| Crystal | Symmetry | System | Theory | Remark | Result |
|---|---|---|---|---|---|
| cubic antiperovskite Ca3GeO | Pm-3m | (100) surface, ending in half a plane of Ca2O over CaGe | r2SCAN | The ionisation energy lies outside the usual range, so it may be wrong | surface formation energy 1.01 J/m2 |
| 4H-SiC | P63mc | Sc_Si-P_C pair | r2SCAN | - | binding energy of the complex ((P_C–Sc_Si)^1+ from P_C^1+ + Sc_Si^0, positive if bound) 0.40 eV; binding energy of the complex ((P_C–Sc_Si)^0 from P_C^1+ + Sc_Si^1-, positive if bound) 0.57 eV |